Computed values

Calculations on an amorphous Pr$_{0.6}$Mg$_{0.4}$O$_{1.3}$/GaN gate stack with r2SCAN with hybrid band edges (remark: a learned potential made the glass; 4f levels left out) yield a VBO (GaN relative to Pr$_{0.6}$Mg$_{0.4}$O$_{1.3}$) of 0.669 eV.